Simulation summary

| Formula | Symmetry | System | Functional | Incompressibility [GPa] |
|---|---|---|---|---|
| YScAlN<sub>3</sub> | P3m1 | (0001) biaxial strain, ε = -3% | DFT-PBEsol | 244 |